amorphous indium tin oxide (In:Sn = 5:1 in atomic ratio) with interstitial hydrogen, 155-atom sample no. 6
functional: HSE06 (relaxed in HSE06)
remark: a learned potential made the glass; the activation energy is too high, to judge by measurements on In-Ga-Zn oxides
migration energy for long-range transport measured from the global-minimum site, charge state +1: 1.26 eV

H_i in a-In-Ga-Zn-O (In:Ga:Zn = 5:1:3), 168-atom sample no. 4
functional: DD-PBE0
remark: a learned potential made the glass; the activation energy is too high, to judge by measurements
migration energy for long-range transport measured from the global-minimum site, charge state +1: 1.20 eV

amorphous indium zinc oxide (In:Zn = 2:1 in atomic ratio) with interstitial hydrogen, 168-atom sample no. 4
functional: DD-PBE0
remark: a learned potential made the glass; the activation energy is too high, to judge by measurements
migration energy for long-range transport measured from the global-minimum site, charge state +1: 1.23 eV

H_i in a-In-Sn-Zn-O (In:Sn:Zn = 4:1:1), 150-atom sample no. 4
functional: DD-PBE0
remark: a learned potential made the glass; the activation energy is too high, to judge by measurements on In-Ga-Zn oxides
migration energy for long-range transport measured from the global-minimum site, charge state +1: 1.25 eV